| compound | symmetry | system | functional | intraband plasma energy ħω_p [eV] |
|---|---|---|---|---|
| tetragonal Ca2BrF2 | I4/mmm | - | r2SCAN, from the optical spectrum | 1.57 |
| tetragonal Na11Ni4Ga2Al | P-4m2 | wavelength: 555, thickness: 10 | r2SCAN+rVV10, from the optical spectrum | 4.01 |